We ran DFT (LDA) on barium yttrium oxide (BaY2O4) (Fd-3m, #227) and found that its direction-averaged optical dielectric constant is 3.974, its long-wavelength index of refraction (isotropic average) is 1.994 and its optical anisotropy Δn (n_e − n_o) is 0.000.
We ran HLE16 on RbAgAu2Se2 (C2/m) (on the lattice of CsAgAu2Se2) and found that its direction-averaged optical dielectric constant is 3.609 and its long-wavelength index of refraction (isotropic average) is 1.900.
When K6B2AsP3 (P1, #1) is calculated with DFT-PBEsol, the direction-averaged optical dielectric constant is 4.569 and the long-wavelength index of refraction (isotropic average) is 2.138.
When RaBaSe2 (Pmmn, #59) (2/2 superlattice) is calculated with DFT-PBEsol, the direction-averaged optical dielectric constant is 5.407 and the long-wavelength index of refraction (isotropic average) is 2.325.
When Bi2Au3KRb2 (R-3m, #166) is calculated with DFT-PBEsol (remark: doubtful), the direction-averaged optical dielectric constant is 11.66 and the long-wavelength index of refraction (isotropic average) is 3.415.
We ran GAM on InGa5N6 (P3m1, #156) (remark: doubtful) and found that its direction-averaged optical dielectric constant is 6.204 and its long-wavelength index of refraction (isotropic average) is 2.491.
We ran DFT-PBEsol on CuCsS (P6_3/mmc, #194) (remark: doubtful) and found that its direction-averaged optical dielectric constant is 7.281 and its long-wavelength index of refraction (isotropic average) is 2.698.
When HgZnBeTe3 (Cc, #9) is calculated with DFT-PBEsol (remark: doubtful), the direction-averaged optical dielectric constant is 10.22 and the long-wavelength index of refraction (isotropic average) is 3.197.
When RhSrKH6 (F-43m, #216) (biaxial ε_∥ = +3%, (110) plane) is calculated with HLE16, the direction-averaged optical dielectric constant is 3.136 and the long-wavelength index of refraction (isotropic average) is 1.771.
When ordered AlAs0.5Sb0.5 (I-42d, #122) is calculated with DFT-PBEsol (remark: doubtful), the direction-averaged optical dielectric constant is 11.00, the direction-averaged lattice contribution to the thermal conductivity at room temperature is 29.68 W/(m·K), the in-plane (⊥ c) lattice thermal conductivity at room temperature is 30.11 W/(m·K), the c-axis κ_lat at room temperature is 28.81 W/(m·K), the average lattice thermal conductivity of the isotopically pure crystal at room temperature is 30.11 W/(m·K) and the long-wavelength index of refraction (isotropic average) is 3.317.
When Cs2Rb2Au2AsP (Pm) is calculated with DFT-r2SCAN (remark: doubtful), the direction-averaged optical dielectric constant is 6.111 and the long-wavelength index of refraction (isotropic average) is 2.472.
When Pt2MgCaO6 (R3, #146) is calculated with DFT-PBEsol (remark: doubtful), the direction-averaged optical dielectric constant is 10.79 and the long-wavelength index of refraction (isotropic average) is 3.285.
When ZnCdMgSe2S (C2, #5) is calculated with DFT-PBEsol, the direction-averaged optical dielectric constant is 6.126 and the long-wavelength index of refraction (isotropic average) is 2.475.
When barium indium oxide (Ba2In2O5) (I-42m, #121) is calculated with DFT-r2SCAN, the direction-averaged optical dielectric constant is 4.141, the long-wavelength index of refraction (isotropic average) is 2.035 and the optical anisotropy Δn (n_e − n_o) is -0.031.
When NaBC (P6_3/mmc, #194) (biaxial ε_∥ = -1.5%, (0001) plane) is calculated with DFT-PBEsol (remark: doubtful), the direction-averaged optical dielectric constant is 8.696 and the long-wavelength index of refraction (isotropic average) is 2.949.
When CsPSSe2 (Immm, #71) is calculated with DFT-PBEsol (remark: doubtful), the direction-averaged optical dielectric constant is 4.697 and the long-wavelength index of refraction (isotropic average) is 2.167.
When Ca4Po3Te (Pm-3m, #221) is calculated with DFT-PBEsol (remark: doubtful), the direction-averaged optical dielectric constant is 7.682 and the long-wavelength index of refraction (isotropic average) is 2.772.
We ran DFT-PBEsol on PbHgZn2S4 (R3m) (remark: doubtful) and found that its direction-averaged optical dielectric constant is 7.993 and its long-wavelength index of refraction (isotropic average) is 2.827.
When Al3CuAs2S2 (P-4m2, #115) is calculated with DFT-PBEsol (remark: doubtful), the direction-averaged optical dielectric constant is 8.229 and the long-wavelength index of refraction (isotropic average) is 2.869.
When Sn2RbCsO3 (R-3m, #166) (under 3 GPa) is calculated with DFT-r2SCAN (remark: doubtful: two programs disagree under PBEsol), the direction-averaged optical dielectric constant is 4.747 and the long-wavelength index of refraction (isotropic average) is 2.179.
We ran r2SCAN+D4 on Zn4Se2STe (I-42m) and found that its direction-averaged optical dielectric constant is 6.577 and its long-wavelength index of refraction (isotropic average) is 2.565.
We ran DFT-r2SCAN on BiCaS2Br (C2/m, #12) and found that its direction-averaged optical dielectric constant is 5.628 and its long-wavelength index of refraction (isotropic average) is 2.372.
We ran r2SCAN+D3(BJ) on ordered Mg0.25Cd0.5Zn0.25Se (Pm, #6) (under 1 GPa) and found that its direction-averaged optical dielectric constant is 5.713 and its long-wavelength index of refraction (isotropic average) is 2.390.
We ran DFT-r2SCAN on Si2N2O (Cc) and found that its direction-averaged optical dielectric constant is 3.356 and its long-wavelength index of refraction (isotropic average) is 1.832. Experimentally, Si2N2O (sinoite, Cmc21) has a refractive index of 1.855 (at 589 nm, middle principal value).
We ran r2SCAN+D3(BJ) on RbNaMgO2 (C2/c) and found that its direction-averaged optical dielectric constant is 2.836 and its long-wavelength index of refraction (isotropic average) is 1.684.
We ran DFT-PBEsol on Ag2Al2STeSe2 (C2) (+1% biaxial strain in the (001) plane, other dimensions held) (remark: doubtful) and found that its direction-averaged optical dielectric constant is 7.574 and its long-wavelength index of refraction (isotropic average) is 2.752.
We ran DFT-PBEsol on NbTaSrBaO7 (P1, #1) (remark: doubtful: it relaxed to a cell whose proportions differ from the given one's by over 8%) and found that its direction-averaged optical dielectric constant is 3.422 and its long-wavelength index of refraction (isotropic average) is 1.850.
We ran DFT-r2SCAN on CaCsAt3 (P6_3/mmc, #194) and found that its direction-averaged optical dielectric constant is 3.562, its long-wavelength index of refraction (isotropic average) is 1.887 and its optical anisotropy Δn (n_e − n_o) is 0.001.
When YLa3O8 (Cm, #8) is calculated with DFT-PBEsol, the direction-averaged optical dielectric constant is 4.446 and the long-wavelength index of refraction (isotropic average) is 2.109.
When CaSe3 (Pc, #7) is calculated with DFT-r2SCAN (remark: doubtful), the direction-averaged optical dielectric constant is 9.194 and the long-wavelength index of refraction (isotropic average) is 3.032.
When Sb2OSe2 (C2/m, #12) is calculated with HLE16, the direction-averaged optical dielectric constant is 8.568 and the long-wavelength index of refraction (isotropic average) is 2.927.
We ran DFT-PBEsol on Tl2YCsI6 (R3, #146) and found that its direction-averaged optical dielectric constant is 4.297, its long-wavelength index of refraction (isotropic average) is 2.073 and its optical anisotropy Δn (n_e − n_o) is -0.023.